Simulation summary

the gas-phase dissociative electron attachment e⁻ + Nb(OH)2 → Nb(OH)⁻ + OH by r²SCAN-D4//ωB97X-D3(BJ) (remark: not checked against measurements) => 0 K thermochemical limit for the reaction 4.86 eV
Fe(CO)₃⁻ + H dissociation channel of electron attachment to an isolated FeH(CO)₃ molecule by PBE0-D3(BJ)//ωB97X-D3(BJ) (remark: not checked against measurements; a ground state's spin is unsure) => 0 K thermochemical limit for the reaction 0.93 eV
gas-phase dissociative ionization e⁻ + InHEt → InEt⁺ + H + 2 e⁻ by PBE0-D3(BJ)//ωB97X-D3(BJ) (remark: not checked against measurements) => 0 K thermochemical limit for the reaction 8.26 eV
gas-phase dissociative ionization e⁻ + Mo(CO)(CNMe) → Mo(CNMe)⁺ + CO + 2 e⁻, CNMe: methyl isocyanide by B2GP-PLYP-D3(BJ)//ωB97X-D3(BJ) (remark: not checked against measurements; a ground state's spin is unsure) => 0 K thermochemical limit for the reaction 7.07 eV
the gas-phase dissociative electron attachment e⁻ + GaClBr2 → GaClBr⁻ + Br by B2GP-PLYP-D3(BJ)//ωB97X-D3(BJ) (remark: not checked against measurements) => 0 K thermochemical limit for the reaction 0.46 eV
gas-phase electron-impact dissociative ionization e + IrFCl → IrF⁺ + Cl + 2e by CCSD(T)//ωB97X-D3(BJ) (remark: not checked against measurements) => 0 K thermochemical limit for the reaction 13.49 eV
appearance of H⁺ from gaseous HNiPr₂ under electron impact (co-products: (CH₃)₂CHNHCH(CH₂)CH₃ + 2 e⁻), parent molecule: diisopropylamine by B2GP-PLYP-D3(BJ)//ωB97X-D3(BJ) (remark: this method's mean absolute error is over its lab check's limit) => 0 K thermochemical limit for the reaction 17.80 eV
gas-phase dissociative ionization e⁻ + AlCl(NEt2) → Al(NEt2) + Cl⁺ + 2 e⁻ by r²SCAN-D4//ωB97X-D3(BJ) (remark: not checked against measurements) => 0 K thermochemical limit for the reaction 16.67 eV
the gas-phase dissociative ionization e⁻ + CuCl(NH3) → CuCl⁺ + NH3 + 2 e⁻ by ωB97M-V//ωB97X-D3(BJ) (remark: not checked against measurements) => 0 K thermochemical limit for the reaction 11.77 eV
gas-phase dissociative ionization e⁻ + SiEtF3 → SiEtF2⁺ + F + 2 e⁻ by CCSD(T)//ωB97X-D3(BJ) (remark: not checked against measurements) => 0 K thermochemical limit for the reaction 14.59 eV
the gas-phase dissociative ionization e⁻ + SeH(NH2) → SeH⁺ + NH2 + 2 e⁻ by ωB97M-V//ωB97X-D3(BJ) (remark: not checked against measurements) => 0 K thermochemical limit for the reaction 12.10 eV
dissociative (e,2e) reaction of gas-phase SiH₃(OCH₂CF₃) leading to neutral SiH₃ and structurally rearranged OCH₂CF₃⁺ by ωB97M-V//ωB97X-D3(BJ) (remark: not checked against measurements) => 0 K thermochemical limit for the reaction 12.55 eV